rev-vdW-DF2//r2SCAN+rVV10 gives bis(bis(trimethylsilyl)amido)germanium adsorbed on α-cristobalite SiO2(101) with 4.9 single silanols per nm² (coverage 0.61 × 10¹⁴ cm⁻², molecular state) (remark: the same calculation in r2SCAN+rVV10 missed its lab check) an electronic adsorption energy ΔE$_{ads}$, exothermic negative of -0.77 eV.

vdW-DF2 gives hexafluorobutadiene adsorbed on Mo(110), with half a layer of O in threefold hollows (2×1) (coverage 0.89 × 10¹⁴ cm⁻², molecular state) (remark: not checked against measurements; a bond of the surface opens) an electronic adsorption energy ΔE$_{ads}$, exothermic negative of -0.53 eV.

ωB97M-V//r2SCAN+rVV10 gives atomic bromine on an amorphous Al$_2$O$_3$ surface with 7.2 OH groups per nm² (0.90 adsorbates per nm²) (remark: not checked against measurements; one small patch, and a learned potential made the glass; the surface is metastable, as it has a lower form) an electronic adsorption energy ΔE$_{ads}$, exothermic negative of -0.69 eV and a binding energy relative to ½ Br$_2$ (negative = more stable than ½ Br$_2$) of 0.33 eV.

RPA@PBEsol//r2SCAN+rVV10 gives H$_2$S adsorbed on silicon (100)-(2×1) terminated with one Br per dimer atom (coverage 0.85 × 10¹⁴ cm⁻², molecular state) (remark: not checked against measurements) an electronic adsorption energy ΔE$_{ads}$, exothermic negative of -0.14 eV.

ωB97M-V//r2SCAN+rVV10 gives Si$_2$H$_6$ adsorbate on a fluorinated m-HfO$_2$($\bar{1}$11) slab, 18.3 F atoms/nm² (coverage 0.76 × 10¹⁴ cm⁻², molecular state) (remark: not checked against measurements; the surface is metastable, as it has a lower form) an electronic adsorption energy ΔE$_{ads}$, exothermic negative of -0.47 eV.